ωB97M-V/C-PCM//B3LYP-D4 run on HF-facilitated splitting of the Si–N linkage of SiF3-NHSiH3 (a molecular model of silicon nitride) by water in aqueous media, 3 additional explicit water molecules, 1 M etchant, associative mechanism (remark: this method missed its lab check; another path, with a much lower barrier, may be taken instead; rough, as its top isn't a saddle; ωB97M-V's Si-N barriers are far below those from measured etch rates) finished: Gibbs free energy barrier at 25 °C (largest rise from the reactants or any preceding minimum) = 36.1 kJ mol⁻¹, log10 k (Eyring, per bond, k in s⁻¹, 25 °C, 1 M etchant) = 6.5